compound; symmetry; case; theory; 50th-percentile optical transition energy [eV]; energy relative to the unstrained structure [meV atom⁻¹]; half-trace of the in-plane stress tensor (compression negative) [GPa]
ordered Hf0.5Zr0.5Mo2O8; No. 5; under biaxial strain of +1% in the (001) plane, other dimensions fixed; GGA-PBEsol; 6.342; 1.630; 2.466